Simulation summary

r2SCAN gives MgGaON in Pca2_1 an effective mass of holes in the c direction of 0.66 m_0 and an effective mass of holes in the a direction of 2.9 m_0.

r²SCAN+U gives MgMn4O8 in R-3m a basal-plane hole effective mass of 4.5 m_0 and an effective mass of holes in the c direction of 1.5 m_0.

r²SCAN+rVV10 gives Ra3TeSe2 in P-3m1 a basal-plane hole effective mass of 1.1 m_0 and an effective mass of holes in the c direction of 2.3 m_0.

r²SCAN+rVV10 predicts that RbK3S2 in Pmc2_1 has an effective mass of holes in the a direction of 1.9 m_0, an effective mass of holes in the c direction of 6.9 m_0 and a hole effective mass along b of 17 m_0.

r²SCAN+rVV10 gives Rb2SiOSe2 in C2/m a m_h at 6° to [100] of 2.7 m_0, a m_h* (6° from c*) of 5.0 m_0 and a hole effective mass along b of 5.3 m_0.

r²SCAN+U gives Ba4Mn3CmO12 in C2/m a hole effective mass along b of 1.8 m_0, a hole effective mass at 11° from the c axis of 8.8 m_0 and a m_h* (11° from a*) of 32 m_0.

r²SCAN+rVV10 gives Rb2ThCl8 in C2/m a hole effective mass along b of 3.2 m_0, a m_h* (6° from a*) of 3.3 m_0 and a hole effective mass at 6° from the c axis of 9.5 m_0.

r2SCAN gives SrPtS3 in Pnma a hole effective mass along b of 0.74 m_0, an effective mass of holes in the a direction of 1.1 m_0 and an effective mass of holes in the c direction of 2.4 m_0.

r²SCAN+rVV10 predicts that GaTeSe2 in P1 has a m*_h (22° off [1−1−1]) of 0.89 m_0, a m_h at 6° to [100] of 2.1 m_0 and a hole effective mass at 11° from the normal to the ac plane of 3.0 m_0.

r2SCAN gives NASICON-type NaZr2(AsO4)3 a basal-plane hole effective mass of 1.8 m_0 and an effective mass of holes in the c direction of 7.0 m_0.

r2SCAN predicts that K2SrPbO4 in P2/m has a m_h* (7° from a*) of 2.5 m_0, a hole effective mass along b of 2.5 m_0 and a hole effective mass at 7° from the c axis of 4.8 m_0.

r²SCAN+U gives Y3VO6 in R-3 a basal-plane hole effective mass of 12 m_0 and an effective mass of holes in the c direction of 18 m_0.

r²SCAN+rVV10 predicts that C20H20I3N4O2Re in P-1 has an effective mass of holes in the c direction of 2.3 m_0 and a m_h* (19° from b) of 18 m_0.

r²SCAN+U+rVV10 gives RbMgMnBr5 in C2/c a m*_h (12° off [101]) of 4.2 m_0 and a m*_h (8° off [10−1]) of 9.9 m_0.

r²SCAN+rVV10 gives RbMgAsI6 in P312 a basal-plane hole effective mass of 6.6 m_0 and an effective mass of holes in the c direction of 27 m_0.

r²SCAN+U predicts that Sr2YbMoO6 in P2_1/c has a m_h* (16° from c*) of 2.7 m_0, a hole effective mass along b of 4.2 m_0 and a m_h at 16° to [100] of 12 m_0.

r²SCAN+rVV10 gives Rb2USnS4 in P2/m a hole effective mass along b of 0.76 m_0.

r2SCAN gives LiPbNpO5 in C2/c a m*_h (5° off [10−1]) of 1.5 m_0, a hole effective mass along b of 6.8 m_0 and a m*_h (3° off [101]) of 7.2 m_0.

r²SCAN+rVV10 predicts that C9H14EuN3O10S3 in P-1 has a m_h* (12° from b) of 3.9 m_0 and a m_h at 8° to [100] of 24 m_0.

r²SCAN+rVV10 predicts that Bi2Te7Cl8 in P-1 has an effective mass of holes in the a direction of 0.39 m_0, a m_h* (4° from c*) of 1.8 m_0 and a m_h* (8° from b) of 3.5 m_0.

r²SCAN+U gives vistepite (Mn4SnH2Si4B2O18) a m_h* (19° from a*) of 5.0 m_0, a m*_h (18° off [11−1]) of 15 m_0 and a hole effective mass at 19° from the c axis of 21 m_0.

r²SCAN+U+rVV10 predicts that TlNiVBr6 in C2 has a hole effective mass at 9° from the c axis of 1.5 m_0, a m_h* (9° from a*) of 4.5 m_0 and a hole effective mass along b of 8.3 m_0.

r²SCAN+rVV10 gives ZrS2IBr in P-1 a m*_h (10° off [10−1]) of 1.3 m_0, a m*_h (17° off [011]) of 2.0 m_0 and a m*_h (21° off [1−11]) of 8.4 m_0.

r2SCAN gives K2NaNbO4 in I-4 a basal-plane hole effective mass of 14 m_0 and an effective mass of holes in the c direction of 32 m_0.